1. (100)-oriented ordered CdSe₀.₅Te₀.₅ surface in P4/nmm, 6.2-Å-thick slab: PBEsol+D3(BJ) (remark: doubtful: it includes the strain energy of another functional's geometry) surface energy 0.83 J/m²
2. Sc3In2Se6, (010) film, about 12 Å thick (on the ordered crystal's own axes), with Bi for the outermost In: GGA-PBEsol density of states within about 0.2 eV of the Fermi level 0.308 states/eV per atom
3. RhLaSb₂ in C2/m, Pd_Rh, 1 out of 8: r2SCAN meta-GGA (remark: doubtful: the cells may differ in a second way, such as a distortion that only some of them made, so their differences needn't come from the stated change) substitution energy -0.17 eV
4. SrVO3 in P21/m, (010) surface, 7.9 Å film: HSEsol electron affinity 1.69 eV
5. (110)-oriented MnCrV₂ surface in Fm-3m, 4.0-Å-thick slab: DFT-LDA density of states within about 0.2 eV of the Fermi level 1.406 states/eV per atom
6. CoCuAl in P21/m, (100) surface, 15.4 Å film: HSE06 hybrid DFT calculated band gap 0.00 eV
7. (11-20)-oriented Nb₂TaHfC₄ surface in R3m, 6.3-Å-thick slab: GGA-PBEsol work function 4.01 eV
8. Co₂TaB₄ in Immm, neutral Co_Ta, simulation box of 35 atoms: r2SCAN meta-GGA density of states within about 0.4 eV of the Fermi level 0.311 states/eV per atom, spin polarisation near the Fermi level -5.26 %, net spin moment of the cell 2.514 μB, largest spin moment on one atom 1.722 μB
9. AuNi₄Sc in F-43m, Zn_Ni, 25% Zn doping: r2SCAN meta-GGA lattice constant a 6.842 Å, mean distance from the doped site to its 6 nearest neighbours 2.406 Å, change in volume per atom 3.908 %
10. GaFeMn₂, (110)-oriented slab, approximately 8 Å thick, with Sn on the outermost Ga sites: r2SCAN meta-GGA magnetic moment 1.84 μB per atom
11. (110)-oriented Pd₃ZrSc₂ surface in P4/mmm, 4.6-Å-thick slab: GGA-PBEsol density of states within about 0.2 eV of the Fermi level 0.936 states/eV per atom
12. CaNi2P4 in Fddd, (010) surface, 9.2 Å film: optPBE-vdW calculated band gap 0.00 eV
13. TaCoSi in F-43m, Mo substituting for Ta, 1 in 8: TM (remark: doubtful: the moment doesn't fit the electron count, so bands are partly filled on this k-mesh) net spin moment of the cell 0.553 μB, largest spin moment on one atom 0.067 μB
14. (001)-oriented V₂Ti₂C₃ surface in C2/m, 9.9-Å-thick slab: r2SCAN meta-GGA (remark: doubtful: the cells may be in different spin or electronic states, so their differences needn't come from the stated change) density of states within about 0.2 eV of the Fermi level 0.371 states/eV per atom
15. TaMoS4 in P-6m2: r²SCAN+rVV10 density of states within about 0.4 eV of the Fermi level 0.334 states/eV per atom
16. BSe in R-3m, 2D slab, 4-layer slab: DFT-LDA cleavage energy 0.14 J/m²